1. Cu2O, doped with 10^16.1 cm⁻³ N, grown at 860 °C with anion share 1: our DFT code (r²SCAN) log10 of the holes per cm³ 20.23, acceptor level 0.160 eV, log10 of the compensating charge per cm³ 15.97, log10 of the solubility per cm³ 16.64, supersaturation -0.122 eV
2. ZnTe, doped with 10^18.62 cm⁻³ As and 10^18.5 cm⁻³ Al, grown at 1000 °C with anion share 0.66: HSE (33% exact exchange) defect energies in mass action log10 of the holes per cm³ 17.87
3. Ge, doped with 10^20.04 cm⁻³ Ga, grown at 700 °C: HSE with exchange set by host (25% Si, 33% Ge) log10 of the holes per cm³ 20.04, log10 of the solubility per cm³ 20.56, supersaturation -0.324 eV
4. crystal of SnSe grown at anion share 1 and a temperature of 385 °C, with sodium doping of 10^18.83 per cm³: VASP (PBEsol with hybrid band edges) log10 of the holes per cm³ 18.87, log10 of the compensating charge per cm³ 12.72, log10 of the solubility per cm³ 19.74, supersaturation -0.247 eV
5. boron-doped silicon with a dopant concentration of 10^16.1 cm⁻³, grown at 610 °C under a hydrogen partial pressure of 10^0 bar: our DFT code (r²SCAN) log10 of the holes per cm³ 16.10, acceptor level 0.0274 eV, supersaturation -0.524 eV
6. AlAs incorporating 40% GaAs and 10^18 magnesium atoms per cm³, grown at 520 °C with anion share 0.8 under a hydrogen pressure of 10^−3 bar and subsequently heat-treated at 350 °C: our DFT code (r²SCAN) log10 of the holes per cm³ 17.86, acceptor level 0.0462 eV, supersaturation -0.0908 eV
7. GaAs with 45% GaSb, doped with 10^19.62 cm⁻³ Be, grown at 700 °C with anion share 0.59: our DFT code (r²SCAN) log10 of the holes per cm³ 19.62, log10 of the solubility per cm³ 20.55, supersaturation -0.477 eV
8. crystal of GaSe grown at anion share 0.7 and a temperature of 575 °C, with cadmium doping of 10^16.3 per cm³: our DFT code (r²SCAN) log10 of the holes per cm³ 16.19, acceptor level 0.124 eV, supersaturation -0.268 eV